When Fe4Co2PtNi in P4/mmm is calculated with DFT (PBEsol), the density of states within about 0.4 eV of the Fermi energy is 1.178 states/eV per atom, the spin polarization around the Fermi energy is -26.20 % and the largest single-site spin moment (m_max) is 2.622 μ_B. We ran HSE06 hybrid DFT on IrCo11 in P-6m2 (remark: doubtful: the cells may be in different spin or electronic states, so their differences needn't come from the stated change) and found that its density of states within about 0.4 eV of the Fermi energy is 0.337 states/eV per atom, its spin polarization around the Fermi energy is -20.14 % and its largest single-site spin moment (m_max) is 2.096 μ_B. When the (0 0 1) BaMgO2 surface in Pnma (thickness t = 12.0 Å) is calculated with HSE06 hybrid DFT, the calculated lowest direct band-gap energy E_dir is 4.314 eV. We ran r²SCAN+SOC on the (100) surface of Ba6Mg5Ag in Cmmm (9.0 Å film) and found that its density of states within about 0.2 eV of the Fermi energy is 1.088 states/eV per atom. When K(Sr) (12-fold site) in Ruddlesden–Popper Sr3Ti2O7 (sublattice concentration 1/6) is calculated with r2SCAN meta-GGA, the total magnetization of the cell is 0.998 μ_B and the largest single-site spin moment (m_max) is 0.184 μ_B. When neutral Vac(Sn) (site 1 of 3) in ZrSn3S7Te in P3m1 (36-atom supercell) is calculated with rVV10, the density of states within about 0.4 eV of the Fermi energy is 0.111 states/eV per atom. When ScHfPd6 in P4/mmm is calculated with r2SCAN meta-GGA, the volume is 15.7 A^3/atom. We ran HSEsol on the (11-20) HfTiN surface in P3m1 (thickness t = 15.5 Å) and found that its calculated energy band gap is 0.00 eV.